Computed values

When Ta(NMe2)5 adsorbed on fluorinated monoclinic HfO2(-111), with 18.3 F per nm² (coverage 0.76 per nm², intact) is calculated with r²SCAN+rVV10 (remark: the surface is metastable, as it has a lower form; a bond of the surface opens), the d_min(N_ads-Hf_surf) is 2.28 Å, the largest change in Ta-N bond length on adsorption is 0.217 Å, the largest change in C-N bond length on adsorption is 0.044 Å and the largest change in C-H bond length on adsorption is -0.014 Å.